Calculated properties

At the r²SCAN level, Sn2RhZr6 (space group P-62m, No. 189) shows a λ_dip (reflectance) of 390 nm and a R at the reflectance dip of 42 %.

At the r²SCAN+rVV10 level, Bi4In2YBa2 (space group C2/m, No. 12) shows a λ_dip (reflectance) of 740 nm and a R at the reflectance dip of 40 %.

At the r²SCAN level, Au4BaAs3 (space group P4/mmm, No. 123) shows a λ_dip (reflectance) of 700 nm and a R at the reflectance dip of 50 %.

At the r²SCAN level, SnInCd2Pd2Li2 (space group P-4m2, No. 115) shows a λ_dip (reflectance) of 580 nm and a R at the reflectance dip of 44 %.